DFT results

According to HSE06 on r2SCAN geometries, Si (Fd-3m) (in uniaxial strain normal to (110), lateral lattice held) (remark: on a coarse k-mesh that may miss the band edges) has a band gap at the r2SCAN maximum stress of 0.06 eV.
According to HSE06 on r2SCAN geometries, AlN (P63mc) (wurtzite structure, in compression along [2-1-10], other stresses relaxed) (remark: past the first instability in r2SCAN; on a coarse k-mesh that may miss the band edges) has a band gap at the r2SCAN maximum stress of 0.16 eV.
According to G0W0@r2SCAN, free-standing monolayer antimonene (buckled honeycomb) has a calculated bandgap of 2.48 eV.
According to HSE06 on r2SCAN geometries, InP (F-43m, cubic) (in biaxial tension in (110), equal strains in the plane, free along its normal) (remark: on a coarse k-mesh that may miss the band edges) has a band gap at the r2SCAN maximum stress of 0.17 eV.
According to DFT-r2SCAN, GaAs (F-43m) (in biaxial tension in (100), equal strains in the plane, free along its normal) (remark: on a k-mesh that may miss the band edges) has a calculated energy gap E<sub>g</sub> at biaxial strain ε = 0% of 0.91 eV, a calculated energy gap E<sub>g</sub> at biaxial strain ε = 0.8% of 0.78 eV, a calculated energy gap E<sub>g</sub> at biaxial strain ε = 2% of 0.59 eV, a calculated energy gap E<sub>g</sub> at biaxial strain ε = 4% of 0.28 eV, a calculated energy gap E<sub>g</sub> at biaxial strain ε = 6% of 0.00 eV and a calculated energy gap E<sub>g</sub> at biaxial strain ε = 8% of 0.13 eV.
At the DFT-PBEsol level, the Σ7 (321)[-111] symmetric tilt grain boundary in rock-salt MgO (remark: from thin grains and few k-points, so it can be tenths of an eV off; the two grains' band edges are offset, which narrows the gap) shows a calculated bandgap of 2.99 eV.
According to DFT-r2SCAN, O<sub>2</sub>Si (P3<sub>1</sub>21, trigonal) (α-quartz structure, in compression along [2-1-10], other stresses relaxed) (remark: on a coarse k-mesh that may miss the band edges) has a band gap at the r2SCAN maximum stress of 6.66 eV.
According to DFT-HSE06, the (201) twin boundary in monoclinic HfO2 (remark: from thin grains and few k-points, so it can be tenths of an eV off; the two grains' band edges are offset, which narrows the gap) has a calculated bandgap of 5.69 eV, a highest occupied level vs. bulk VBM of -0.02 eV and a lowest unoccupied level with respect to the bulk conduction band bottom of 0.15 eV.